When AlSc5N6 (C2/m) is calculated with PET-OMAD-S (machine-learned potential), the formation energy per atom is -1.93 eV per atom. When a silver substitutional in copper (Fm-3m) (1 in 27) is calculated with r2SCAN meta-GGA, the average DOS within approximately ±0.4 eV of the Fermi level is 0.271 states/eV per atom. When PbSn2Cs3I9 (P-3m1) is calculated with r2SCAN meta-GGA (remark: doubtful: the cell and its end members may not have kept one structure), the ΔE_mix vs. Pm-3m CsSnI3 and Pm-3m CsPbI3 is 1.077 meV atom⁻¹. We ran DFT-LDA on a lead atom occupying an yttrium lattice site in AgYF4 (R-3m) (1 in 4) (remark: doubtful: the moment doesn't fit the electron count, so bands are partly filled on this k-mesh) and found that its net spin magnetic moment per cell is 0.709 Bohr magnetons and its largest local spin magnetic moment μ_spin is 0.174 Bohr magnetons. When a neutral Mn vacancy in VMnB4 (Pmmm) (24-atom cell, from the pure elements) is calculated with PET-OMat-S (machine-learned potential), the formation energy E_f is 1.33 eV. When a chlorine atom occupying an oxygen lattice site (next to 2 W) in ReWO6 (P4/mmm) (4.17% Cl) is calculated with GGA-PBEsol, the a is 5.324 angstrom, the lattice parameter c is 3.840 angstrom, the ⟨d⟩ from the doped site to its 2 NNs is 2.376 angstrom and the per-atom volume change ΔV/V0 is 0.183 %. We ran GGA-PBEsol on NbHfN2 (11-20) (P-6m2) (9.1 Å film) and found that its electron work function is 4.04 eV. We ran WC on Sc substituting for V in MoVS4 (P-6m2) (1 in 4) and found that its average DOS within approximately ±0.4 eV of the Fermi level is 0.364 states/eV per atom, its net spin magnetic moment per cell is 0.002 Bohr magnetons and its largest local spin magnetic moment μ_spin is 0.000 Bohr magnetons.